HSE06 run on YAl₃N₄ in Cm, Sb-on-Y substitution, ordered alloy finished: nearest-neighbor Sb-N distance (charge state +2) = 1.95 Å, magnitude of the Sb displacement from its lattice site for defect charge +2 = 0.03 Å, nearest-neighbor Sb-N distance (charge state +1) = 2.01 Å, magnitude of the Sb displacement from its lattice site for defect charge +1 = 0.23 Å, nearest-neighbor Sb-N distance (charge state 0) = 2.07 Å, magnitude of the Sb displacement from its lattice site for defect charge 0 = 0.40 Å
HSE06 run on Si₂CN₄ in Aea2, Sb-on-Si substitution (remark: this charge state isn't settled) finished: nearest-neighbor Sb-N distance (charge state -3) = 2.01 Å, magnitude of the Sb displacement from its lattice site for defect charge -3 = 0.92 Å
r2SCAN run on Al₇BN₈ in Cm, Sb-on-Al substitution, alloy with ordered site occupancy, 4b crystallographic site with 4 adjacent nitrogen atoms, 1.90 Å away on average finished: nearest-neighbor Sb-N distance (charge state 0) = 2.07 Å, magnitude of the Sb displacement from its lattice site for defect charge 0 = 0.34 Å, nearest-neighbor Sb-N distance (charge state -2) = 2.15 Å, magnitude of the Sb displacement from its lattice site for defect charge -2 = 0.37 Å, nearest-neighbor Sb-N distance (charge state -3) = 2.22 Å, magnitude of the Sb displacement from its lattice site for defect charge -3 = 0.45 Å
DD-RSH-CAM run on ordered In₀.₁₂₅Al₀.₈₇₅N in Cm, Sb-on-In substitution, ordered alloy finished: nearest-neighbor Sb-N distance (charge state +2) = 1.96 Å, magnitude of the Sb displacement from its lattice site for defect charge +2 = 0.02 Å, nearest-neighbor Sb-N distance (charge state +1) = 2.02 Å, magnitude of the Sb displacement from its lattice site for defect charge +1 = 0.10 Å, nearest-neighbor Sb-N distance (charge state 0) = 2.04 Å, magnitude of the Sb displacement from its lattice site for defect charge 0 = 0.05 Å